Calculated properties

Crystal, Symmetry, Case, Theory, "Smaller of the magnetic-ion shares of the valence and conduction band edge states in DMFT, taken as 0 when no gap exists or a wide band sets it [%]"
Mn2O(CO3), Cc, "double counting: following, kelvin: 600", PBEsol+DMFT at 600 K, 9